DFT (PBEsol) run on α-cristobalite SiO2(101) slab bearing 4.9 single silanols (≡Si-OH) per square nanometer of surface, band of the bend of OH bonded to Si (mixed with the Si-O stretch of OH bonded to Si; motion of the slab's own bonds; one mode per cell) at the reacting site before the step O-H* + Hf(NEtMe)4 → O-Hf(NEtMe)3* + HNEtMe, A_cell = 1.6 nm² (remark: not checked against measurements; rough, from few k-points) finished: in-plane infrared intensity I_x + I_y per cell = 110 km/mol